First-principles data

monoclinic HfO<sub>2</sub> [P2<sub>1</sub>/c], complex of La on the Hf site and Zr on the Hf site, charge +2, spin 3/2, about C1 symmetry, nucleus: O with 3 Hf at 2.13 to 2.28 Å and 1 O at 2.37 Å, with the most spin / HSE / isotropic ¹⁷O hyperfine coupling a: -15.1 MHz / axial ¹⁷O hyperfine coupling b (A∥ = a + 2b): -40.3 MHz / quadrupole coupling eQVzz/h of ¹⁷O: -14.1 MHz / field-gradient asymmetry η: 0.18 / net spin on the atom (in its Voronoi cell): 0.809 electrons / net s spin on the atom (in its PAW sphere): 0.012 electrons